{"compound": "monoclinic BaSrBi4O8", "space_group": "Cm, no. 8", "method": "rev-vdW-DF2", "ΔE_mix vs. C2/m SrBi2O4 and C2/m BaBi2O4 [meV/atom]": 3.118}